{"formula": "Ag2SiTe3(010) surface", "sg": "#44", "case": "6.5 Å film", "xc": "LDA", "WF [eV]": 4.94}
{"formula": "Ti6Bi2P", "sg": "P-62m", "case": "(10-10) surface, 12.5 Å film", "xc": "PBEsol+DMFT", "maximum PM-phase persistent d-shell moment [μ_B]": 0.461, "largest instantaneous d-electron local moment [μ_B]": 1.726, "quasiparticle mass renormalisation": 1.334}
{"formula": "Ag2TlAlS4", "sg": "#82", "case": "indium at the aluminum position, 1 in 4", "xc": "TPSS", "calculated largest gap near EF [eV]": 0.829, "calculated energy gap between occupied and unoccupied states [eV]": 0.521}
{"formula": "Y2Ni2Ga(010) surface", "sg": "#71", "case": "13.2 Å film", "xc": "PBEsol", "E_surf [J/m^2]": 1.51}